Calculated properties

According to LDA (VWN), B2 NbRu in Pm-3m, cubic has a N(E) within ~0.2 eV of EF of 1.544 states/eV per atom and an average band velocity magnitude at EF of 3.443 10⁵ m/s.